In (Im3̄m) | MACE-MPA-0 (machine-learned potential) | elastic constant C11 32.31 GPa | elastic constant C12 33.87 GPa | elastic constant C44 6.02 GPa
Ti3AuIn2 (P4/mmm), -3% biaxial strain in the (001) plane | rMS-RPBEl (remark: doubtful) | energy relative to the unstrained cell 17.07 meV/atom
RuCu2O2F4 (C2/m), on the lattice of RuAg2O2F4 | HSE06 | onset of strong absorption (10 per μm) 1.542 eV | reflectance at 589 nm 50.20 % | refractive index at 589 nm 3.239 | extinction coefficient at 589 nm 2.837 | refractive index at 193 nm 1.518 | extinction coefficient at 193 nm 0.415
NbS₂ (R3̄m) | GFN1-xTB (tight binding) | volume 16.0 Å³ per atom